First-principles data

tetragonal LiCaWF8 [No. 82]
functional: r²SCAN+U
absolute difference between majority- and minority-spin VBM energies: 2.42 eV
E_CBM(opposite spin) − E_CBM: 0.47 eV

orthorhombic BaCu2Ga2Al [No. 63]
functional: r2SCAN
Ba 5p electron count per atom (filled states): 5.9
occupied Ba 5p band center relative to the Fermi level: -13.83 eV
Cu 3d electron count per atom (filled states): 9.7
occupied Cu 3d band center relative to the Fermi level: -3.56 eV
Ga 4s electron count per atom (filled states): 1.3
occupied Ga 4s band center relative to the Fermi level: -6.61 eV

monoclinic CaZnGe2O6 [No. 15]
functional: r2SCAN
bulk-to-shear modulus ratio: 1.99
longitudinal acoustic velocity: 5.62 km/s
transverse speed of sound: 3.08 km/s
mean acoustic wave velocity: 3.44 km/s
ΘD: 431 K
minimum lattice thermal conductivity: 1.2 W m-1 K-1

monoclinic Be2CoF6 [No. 15]
functional: HSE06
magnitude of the largest Co magnetic moment within atomic spheres: 2.63 μB

C22H32N12O10Zn [P-1]
functional: r²SCAN+rVV10
distance between the nearest zinc and oxygen atoms: 2.04 Å

monoclinic NaFeNbS3 [No. 11]
functional: r2SCAN
Vzz at the Na nucleus: 0.58 ×10²¹ V/m²
η of the EFG at Na: 0.45
Na NQCC (absolute value): 1.46 MHz
highest pure quadrupole resonance frequency of sodium: 0.754 MHz
Vzz at the Fe nucleus: -2.29 ×10²¹ V/m²
η of the EFG at Fe: 0.10

Sc3Pd4P4 [Immm]
functional: r2SCAN
Sc 3d electron count per atom (filled states): 1.9
occupied Sc 3d band center relative to the Fermi level: -2.78 eV
Pd 4d electron count per atom (filled states): 9.1
occupied Pd 4d band center relative to the Fermi level: -4.15 eV
P 3p electron count per atom (filled states): 3.8
occupied P 3p band center relative to the Fermi level: -4.65 eV

Pt7Sn [Fm-3m]
functional: r2SCAN
DOS at EF with SOC: 1.08 per eV per atom

orthorhombic Rb3AuBr6 [No. 71]
functional: r²SCAN+rVV10
hole effective mass along the a axis: 2.1 m0
hole effective mass along c: 4.5 m0
hole mass along the b-axis: 7.1 m0

tetragonal Pd5In2Sn [No. 139]
functional: r2SCAN
real part of the dielectric function at 633 nm: -5.7
ε″(633 nm): 8.2

orthorhombic Li2Tl3Br5 [No. 71]
functional: r²SCAN+rVV10 shifted to the HSE06 gap
refractive index n (λ → ∞): 2.16
high-frequency dielectric constant: 4.65
optical constant n at 589 nm: 2.26
long-wavelength birefringence: 0.044
optical birefringence at 589 nm: 0.065
reciprocal dispersive power: 15

orthorhombic PtCu5Ga2 [No. 55]
functional: r2SCAN
average Bader volume per Pt atom: 18.6 Å^3
average Bader volume per Cu atom: 11.7 Å^3
average Bader volume per Ga atom: 12.2 Å^3

Li4Sc3NpTe8 [R-3m]
functional: r²SCAN+rVV10
n-type DOS effective mass: 0.80 m0
effective density of states in the conduction band at 300 K: 1.8e+19 cm^-3
energy offset of the next same-spin conduction band: 0.00 eV
absolute energy difference between the majority- and minority-spin conduction band edges: 0.11 eV
hole mass: 0.42 m0
hole DOS effective mass: 1.3 m0

rhombohedral ScGaCr2O6 [No. 146]
functional: r²SCAN+U
pressure derivative of the band gap: 11.7 meV/GPa
computed band-gap deformation potential dE_g/d ln V: -2.57 eV
computed direct-gap volume deformation potential aV: -2.57 eV
fractional change in magnetic moment per fractional change in volume: 0.18
bulk modulus −V(∂P/∂V): 220 GPa

tetragonal HfMo2Al2 [No. 127]
functional: r2SCAN
computed energy gap: 0.00 eV

ScZrRuCu [P4mm]
functional: r2SCAN
E_form: -0.45 eV/atom

Ti2Fe2Ir2GaAl [P-4m2]
functional: r2SCAN
G-modulus: 136 GPa
modulus of elasticity in tension: 342 GPa
Poisson's ratio: 0.25
density: 10.9 g/cm^3
bulk modulus −V(∂P/∂V): 232 GPa
elastic anisotropy (universal index): 0.03

monoclinic Pd5Ge2 [No. 15]
functional: r2SCAN
plasma energy: 3.25 eV
r.m.s. Fermi speed: 4.53 ×10⁵ m/s
λ × ρ0: 23.0 ×10⁻¹⁶ Ω m²
smallest intraband plasma frequency: 2.74 eV
max. plasma freq.: 3.52 eV
ρλ product along the best axis: 19.7 ×10⁻¹⁶ Ω m²

rhombohedral ordered Sr0.5Ca0.5O [No. 166]
functional: r2SCAN
bulk-to-shear modulus ratio: 1.53
longitudinal acoustic velocity: 6.72 km/s
transverse speed of sound: 3.97 km/s
mean acoustic wave velocity: 4.40 km/s
ΘD: 526 K
minimum lattice thermal conductivity: 1.3 W m-1 K-1

triclinic SrGe2O5 [No. 2]
functional: r2SCAN
pressure derivative of the band gap: 68.7 meV/GPa
computed band-gap deformation potential dE_g/d ln V: -7.42 eV
computed direct-gap volume deformation potential aV: -6.96 eV
bulk modulus −V(∂P/∂V): 108 GPa

monoclinic La6RuSe5 [No. 12]
functional: r²SCAN+rVV10
net magnetization: 0.11 Bohr magnetons per atom

triclinic Li2MnCr2Ti2(PO4)6 [No. 2]
functional: r²SCAN+U
Mn NQCC (absolute value): 32.9 MHz
highest pure quadrupole resonance frequency of manganese: 9.24 MHz
Vzz at the Cr nucleus: 0.79 ×10²¹ V/m²
η of the EFG at Cr: 0.92
Cr NQCC (absolute value): 2.88 MHz
highest pure quadrupole resonance frequency of chromium: 1.63 MHz

orthorhombic LaNi2Al10 [No. 63]
functional: r2SCAN
Vzz at the Ni nucleus: -1.34 ×10²¹ V/m²
η of the EFG at Ni: 0.59
Ni NQCC (absolute value): 5.25 MHz
highest pure quadrupole resonance frequency of nickel: 2.77 MHz

TiZn7 [R-3m]
functional: r2SCAN
average Bader volume per Ti atom: 11.2 Å^3
average Bader volume per Zn atom: 15.0 Å^3